Simulation summary

Zr5Rh2In4 (Pbam) by r2SCAN meta-GGA => elongation ratio of the Wulff shape 1.04, flatness of the equilibrium crystal shape 1.004, dominant facet family's share of the equilibrium crystal shape (ECS) area 19 %, area-averaged γ of the equilibrium crystal shape (ECS) 1.56 J m-2, formation energy of a 5 nm nanoparticle -0.395 eV per atom, Wulff shape sphericity Ψ 0.95
Hg2Cd3SeS4 (I-4m2) by the study of doping limits (r²SCAN+rVV10, against HSE06's band edges) => n-type dopability limit below the conduction-band minimum (CBM) -0.47 eV, p-type Fermi level limit above Ev 0.10 eV, larger of the n-type and p-type doping limits 0.10 eV